Calculated properties

* AlGaO<sub>3</sub> [No. 167], on the lattice of InAlO3: PBE+D3(BJ) electron effective mass 0.24 m_0
* Zn<sub>4</sub>MgO<sub>5</sub> [No. 8], +2% biaxial strain in the (100) plane: DFT (PBE) electron effective mass 0.18 m_0
* CdF<sub>2</sub> [No. 136]: DFT (PBEsol) electron effective mass 0.42 m_0 [experiment: CdF2 (Fm-3m): electron mass = 0.4 m_e]
* Al2SeS [R3m], +2.4% biaxial strain in the (0001) plane: PBE+D3(BJ) electron effective mass 0.47 m_0
* GeSi<sub>3</sub> [No. 25], at 4 GPa: DFT (PBE) (remark: doubtful) electron effective mass 0.32 m_0
* AlRbPBr [No. 9]: revPBE electron effective mass 0.32 m_0
* AgLiP<sub>2</sub>Se<sub>6</sub> [No. 5]: DFT (PBE) electron effective mass 0.54 m_0
* Ta<sub>2</sub>CdBa<sub>3</sub>O<sub>9</sub> [No. 164], +0.75% biaxial strain in the (0001) plane: DFT (PBE) electron effective mass 0.97 m_0
* Ga₂AlInO₆ [#146]: r2SCAN meta-GGA electron effective mass 0.25 m_0
* GeC [No. 166], at 1.5 GPa: GLLB-SC (remark: doubtful) electron effective mass 0.36 m_0
* 2H-MoTe2 [P63/mmc], at 1 GPa: DFT (PBEsol) electron effective mass 0.46 m_0
* Zr<sub>2</sub>HfPb<sub>3</sub>O<sub>9</sub> [No. 65]: r2SCAN meta-GGA (remark: doubtful) electron effective mass 0.31 m_0
* Ti<sub>3</sub>ZrO<sub>8</sub> [No. 47]: GFN1-xTB (tight binding) (remark: doubtful) electron effective mass 1.69 m_0
* BiCaK [No. 129]: DFT (PBEsol) electron effective mass 0.16 m_0
* GeCSi2O8 [P3], at 10 GPa: DFT (PBE) electron effective mass 0.74 m_0
* PdTe<sub>2</sub>, 2D form: r2SCAN meta-GGA (remark: doubtful) electron effective mass 1.19 m_0